{"formula": "PtAu4Cu5 (110)", "sg": "P4/mmm, No. 123", "case": "7.9 Å thick layer", "xc": "HSE", "work function [eV]": 4.79}
{"formula": "La2TaNbO8", "sg": "C2, No. 5", "case": "neutral Ar in an interstitial position, 24-atom supercell, elemental reference states", "xc": "rSCAN", "remark": "doubtful: it includes the strain energy of another functional's geometry", "E_form [eV]": 4.53}
{"formula": "post-titanite CaGe2O5", "case": "Cr-on-Ge substitution (6-fold site), 1 in every 8 substituted", "xc": "r²SCAN", "total spin moment per cell [Bohr magnetons]": 2, "maximum spin magnetic moment on a single atom [Bohr magnetons]": 1.784}
{"formula": "Ag3PSe4", "sg": "Pmn2_1, No. 31", "case": "Nb-on-Ag substitution (site 2 of 2), 1 in every 12 substituted", "xc": "HSE", "theoretical largest Eg near the Fermi energy [eV]": 0.609, "theoretical E_LUMO − E_HOMO [eV]": 0.609}
{"formula": "Sr2MgPoO6", "sg": "C2/m, No. 12", "case": "Bi-on-Po substitution, 1 in every 4 substituted", "xc": "DFT-LDA", "remark": "doubtful", "total spin moment per cell [Bohr magnetons]": 0.106, "maximum spin magnetic moment on a single atom [Bohr magnetons]": 0.014}
{"formula": "Ca2Pb", "sg": "Pnma", "case": "(100) surface, 7.4 Å film", "xc": "r²SCAN", "IP [eV]": 2.92}
{"formula": "ScIr2NiB", "sg": "P4/mmm, No. 123", "case": "neutral Ni-on-Ir antisite, 30 atoms per supercell", "xc": "r²SCAN", "average outward displacement of the defect's nearest neighbors [Å]": -0.109, "largest host-atom relaxation distance [Å]": 0.109}
{"formula": "MgAgInSe3", "sg": "Cm", "xc": "HSE", "theoretical E_gap [eV]": 1.22}